Crystal; Space group; Case; Theory; Median free path (heat carriers) [nm]; Median speed (heat carriers) [km/s]; Median lifetime (heat carriers) [ps]
trigonal Gd₂GeI₂; P3̄m1; at T = 300 K; r2SCAN+rVV10; 38; 1.7; 23